r2SCAN on HSE06 geometries predicts that interstitial Ti in 4H-SiC (P63mc) (4H polytype, charge +1, spin 3/2, about C3v symmetry, nucleus: Si with 4 C at 1.79 to 1.98 Å and 1 Ti at 2.22 Å, 2.22 Å from the atom with the most spin, mean of 3 alike) has a net spin on the atom (in its Voronoi cell) of 0.084 electrons. r2SCAN on HSE06 geometries gives Zn on Si's site in α-quartz SiO2 (P3221) (charge -1, spin 1/2, about C2 symmetry, nucleus: Si with 4 O at 1.60 to 1.61 Å, 4.1 Å from the atom with the most spin, mean of 2 alike) a net spin on the atom (in its Voronoi cell) of 0.001 electrons. DD-PBE0 on HSE06 geometries gives a pair made of iron in an interstitial position and hydrogen in an interstitial position in diamond cubic silicon (Fd-3m, No. 227) (charge +1, spin 1, about Cs symmetry, nucleus: Si with 1 H at 1.72 Å, 1 Fe at 2.30 Å and 4 Si at 2.35 to 2.55 Å, 2.3 Å from the atom with the most spin) a net spin on the atom (in its Voronoi cell) of -0.004 electrons. r2SCAN on HSE06 geometries predicts that interstitial Co in monoclinic HfO2 (P21/c) (charge +1, spin 1, about Ci symmetry, nucleus: Hf with 7 O at 2.04 to 2.24 Å, 3.79 Å from the atom with the most spin, mean of 2 alike) has a net spin on the atom (in its Voronoi cell) of 0.003 electrons.